At the GGA-PBE level, ordered RuGe₀.₂₅Si₀.₇₅ (R3, rhombohedral) ([0001] axis strained uniaxially by -1.5%) shows an avg. transverse strain ε_T of 0.365 %.